amorphous SiO$_2$ surface with an OH density of 4.1 nm⁻², reaction O-H* + Ru(acac)2(CO)2 → O-Ru(acac)(CO)2* + Hacac (Ru(acac)2(CO)2 = bis(acetylacetonato)dicarbonylruthenium) at a full inhibitor layer of (dimethylamino)trimethylsilane (bound by SiMe3(NMe2) + H* → SiC3H9* + C2H7N; 2.8 per nm²), less one molecule per cell,, A = 1.45 nm² per cell; HSE06-D3(BJ)//r2SCAN+rVV10 (remark: not checked against measurements; one patch of a glass that a learned potential made; the slab has a lower form); ΔE$_{rxn}$ (separated reactants → adsorbed products) 0.03 eV; net reaction energy with reactants and products at infinite separation 0.73 eV
clean TiN(100) surface, reaction SiPh(OMe)3 → C9H13O3Si* + H* (by C-H scission, with the H going to the surface's N; SiPh(OMe)3 = trimethoxy(phenyl)silane), A = 1.16 nm² per cell; RPBE//r2SCAN+rVV10 (remark: not checked against measurements); ΔE$_{rxn}$ (separated reactants → adsorbed products) 1.72 eV
bare Mo(110), reaction MoO2Cl2 → MoO2Cl* + Cl* at a full inhibitor layer of N,N-dimethylaniline (bound by PhNMe2 → C8H10N* + ½ H2; 2.0 per nm²), less one molecule per cell,, 1.54 nm² cell; optB88-vdW//r2SCAN+rVV10 (remark: not checked against measurements); ΔE$_{rxn}$ (separated reactants → adsorbed products) -4.60 eV
hydroxylated monoclinic ZrO$_2$($\bar{1}$11) with 4.5 bridging OH/nm², reaction OH* + EtSH → SEt* + H2O (surface group's replacement), A = 1.33 nm² per surface cell; HSE06-D3(BJ)//r2SCAN+rVV10 (remark: not checked against measurements; the product isn't quite the equation's); net reaction energy including product desorption, from separated reactants to separated products -0.50 eV; reaction energy from separated reactants to adsorbed products, before desorption -1.52 eV; energy needed to release the adsorbed product into the gas phase 1.02 eV